{"compound": "InTh3Te2", "space_group": "Cmcm, #63", "method": "r²SCAN+rVV10", "density [g/cm3]": 9.59, "E_hull (compound itself excluded from the hull) [meV per atom]": 14, "cohesive energy E_c [eV per atom]": 5.38, "DOS at the Fermi level [per eV per atom]": 0.71}
{"compound": "LaO(NO3)", "space_group": "R32, #155", "method": "r2SCAN", "density [g/cm3]": 4.65, "E_hull (compound itself excluded from the hull) [meV per atom]": 28, "cohesive energy E_c [eV per atom]": 5.15}
{"compound": "CaThGe3O9", "space_group": "R-3, #148", "method": "r2SCAN", "density [g/cm3]": 6.37, "E_hull (compound itself excluded from the hull) [meV per atom]": 53, "cohesive energy E_c [eV per atom]": 5.78}
{"compound": "TiPtAl", "space_group": "Pnma, #62", "method": "r2SCAN", "density [g/cm3]": 9.35, "cohesive energy E_c [eV per atom]": 5.61, "DOS at the Fermi level [per eV per atom]": 0.744}
{"compound": "Y3O3ClF2", "space_group": "P-3m1", "method": "r²SCAN+rVV10", "density [g/cm3]": 4.72, "E_hull (compound itself excluded from the hull) [meV per atom]": 41, "cohesive energy E_c [eV per atom]": 6.71}
{"compound": "MgTa2N4", "space_group": "Fd-3m, #227", "method": "r2SCAN", "density [g/cm3]": 8.66, "E_hull (compound itself excluded from the hull) [meV per atom]": 32, "cohesive energy E_c [eV per atom]": 6.52}
{"compound": "TiO2", "space_group": "Cmcm", "measured": "TiO2 (phase not stated): cohesive energy 436 kcal/mol (298 K); TiO2 (rutile, P42/mnm): density 4.23 g/cm³ (from specific gravity)", "method": "r2SCAN", "density [g/cm3]": 3.40, "cohesive energy E_c [eV per atom]": 6.69}
{"compound": "Mg3TeSe2", "space_group": "Cmcm, #63", "method": "r²SCAN+rVV10", "density [g/cm3]": 4.46, "E_hull (compound itself excluded from the hull) [meV per atom]": 47, "cohesive energy E_c [eV per atom]": 3.50}
{"compound": "La12YAl3N6", "space_group": "P4/mmm, #123", "method": "r2SCAN", "density [g/cm3]": 5.98, "E_hull (compound itself excluded from the hull) [meV per atom]": 34, "cohesive energy E_c [eV per atom]": 5.16, "DOS at the Fermi level [per eV per atom]": 0.43}
{"compound": "fluorite CaF2", "measured": "density 3.2 g/cm³ (fluorite, specific gravity), cohesive energy 372.6 kcal/mol", "method": "r²SCAN+rVV10", "density [g/cm3]": 3.27, "E_hull (compound itself excluded from the hull) [meV per atom]": -1353, "cohesive energy E_c [eV per atom]": 5.61}
{"compound": "Cs15Ca16NiI16Br32", "space_group": "Cm, #8", "method": "r²SCAN0", "density [g/cm3]": 3.86, "E_hull (compound itself excluded from the hull) [meV per atom]": 23}
{"compound": "Co3Ni2CuTe2", "space_group": "P3m1", "method": "r2SCAN", "density [g/cm3]": 7.45, "E_hull (compound itself excluded from the hull) [meV per atom]": 117, "cohesive energy E_c [eV per atom]": 3.98, "DOS at the Fermi level [per eV per atom]": 0.71}
{"compound": "CaY2ThC5", "space_group": "P2/m, #10", "method": "r2SCAN", "density [g/cm3]": 5.60, "E_hull (compound itself excluded from the hull) [meV per atom]": 61, "cohesive energy E_c [eV per atom]": 6.38, "DOS at the Fermi level [per eV per atom]": 0.44}
{"compound": "Y5Ru2Sb", "space_group": "I4/mcm", "method": "r2SCAN", "density [g/cm3]": 6.34, "E_hull (compound itself excluded from the hull) [meV per atom]": 31, "cohesive energy E_c [eV per atom]": 5.04, "DOS at the Fermi level [per eV per atom]": 0.82}
{"compound": "GaTiF7", "space_group": "Imma, #74", "method": "r2SCAN", "density [g/cm3]": 3.31, "E_hull (compound itself excluded from the hull) [meV per atom]": 36, "cohesive energy E_c [eV per atom]": 4.79}
{"compound": "Pb2IrO4", "space_group": "Pbam, #55", "method": "r2SCAN", "density [g/cm3]": 9.62, "E_hull (compound itself excluded from the hull) [meV per atom]": 62, "cohesive energy E_c [eV per atom]": 4.53, "DOS at the Fermi level [per eV per atom]": 0.26}